DFT results

[ωB97X-D3(BJ)] pre-reaction complex for the gas-phase abstraction reaction WO₂Cl₂ + SiCl₃ → WO₂Cl + SiCl₄, multiplicity = 2: W-Cl distance (bond that the reaction breaks) = 2.25 Å, W-Cl Mayer bond order (bond that the reaction breaks) = 1.12, Si-Cl distance (bond that the reaction forms) = 4.28 Å, Si-Cl Mayer bond order (bond that the reaction forms) = 0.00
[ωB97X-D3(BJ)] ligand-exchange reaction WCl₆ + Al(N(CH₃)₂)3 → W(N(CH₃)₂)Cl₅ + Al(N(CH₃)₂)2Cl in the gas phase: W-Cl distance (reacting bond in the first reactant) = 2.27 Å, W-Cl Mayer bond order (reacting bond in the first reactant) = 1.17, Hirshfeld charge on the W in the first reactant = 0.57 e, Al-N distance (reacting bond in the second reactant) = 1.78 Å, Al-N Mayer bond order (reacting bond in the second reactant) = 1.11, Hirshfeld charge on the Al in the second reactant = 0.58 e
[ωB97X-D3(BJ)] gas-phase formation of W(CH₃CH₂O)Cl₅ and HCl from WCl₆ and CH₃CH₂OH by protonolysis: W-Cl distance (reacting bond in the first reactant) = 2.27 Å, W-Cl Mayer bond order (reacting bond in the first reactant) = 1.17, Hirshfeld charge on the W in the first reactant = 0.57 e, H-O distance (reacting bond in the second reactant) = 0.96 Å, H-O Mayer bond order (reacting bond in the second reactant) = 0.98
[ωB97X-D3(BJ)] precursor complex for gas-phase protolysis, WO₂Cl₂ + CH₃CH(CH₃)OH → WO₂(CH₃CH(CH₃)O)Cl + HCl, spin multiplicity 1: W-Cl distance (bond that the reaction breaks) = 2.35 Å, W-Cl Mayer bond order (bond that the reaction breaks) = 0.88, H-O distance (bond that the reaction breaks) = 0.97 Å, H-O Mayer bond order (bond that the reaction breaks) = 0.92, W-O distance (bond that the reaction forms) = 2.23 Å, W-O Mayer bond order (bond that the reaction forms) = 0.36
[ωB97X-V] the transition state of the gas-phase reaction WCl5 + cyclo[OSiH2OSiH2OSiH2OSiH2] → W(OSiH2OSiH2OSiH2OSiH2Cl)Cl4, doublet path; second reactant: a molecular model of a siloxane ring of four Si; surface modeled: silica: W-Cl distance (breaking bond) = 2.50 Å, W-Cl Mayer bond order (breaking bond) = 0.53, Si-O distance (breaking bond) = 2.00 Å, Si-O Mayer bond order (breaking bond) = 0.50, W-O distance (forming bond) = 1.99 Å, W-O Mayer bond order (forming bond) = 0.67
[ωB97X-D3(BJ)] vapor-phase ligand metathesis of WO₂Cl₂ with Al(C₂H₅)₃ giving WO₂(C₂H₅)Cl and Al(C₂H₅)₂Cl: W-Cl distance (reacting bond in the first reactant) = 2.25 Å, W-Cl Mayer bond order (reacting bond in the first reactant) = 1.09, Hirshfeld charge on the W in the first reactant = 0.78 e, Al-C distance (reacting bond in the second reactant) = 1.96 Å, Al-C Mayer bond order (reacting bond in the second reactant) = 1.03, Hirshfeld charge on the Al in the second reactant = 0.57 e